a (001) superlattice of anatase TiO2 and ZrO2, 2 and 2 cation planes in turn, stress-free, space group P21/m, the ideal anatase cell's axes a ≤ b, single domain at 0 K and fixed strain by r2SCAN+rVV10 with PBEsol's Born charges and ε∞ (remark: this method missed its lab check) -> smallest eigenvalue of the static dielectric tensor 12.9, intermediate principal static relative permittivity 28.0, max. principal static k-value 38.5
bare W(110) versus amorphous SiO2 with 4.1 OH per nm², initial uptake of tetrakis(dimethylamido)zirconium after the inhibitor bis(dimethylamino)dimethylsilane (100 Pa; a layer with a one-molecule gap in each cell wherever it stays), precursor at 10 Pa by transition-state theory on optB88-vdW//r2SCAN+rVV10 (no better than guessing on published processes) (remark: r2SCAN+rVV10 missed its lab check on sticking probabilities; first steps on ideal surfaces, not a film's selectivity; one patch of a glass that a learned potential made; the slab has a lower form; this approach missed its lab check on selectivity; uptake on SiO2 may be too high; uptake on W(110) may be too high) -> log10 of the ratio of the uptake rate on W(110) to that on SiO2 at 150 °C 0.0, log10 of the ratio of the uptake rate on W(110) to that on SiO2 at 250 °C 0.0, log10 of the ratio of the uptake rate on W(110) to that on SiO2 at 350 °C 0.0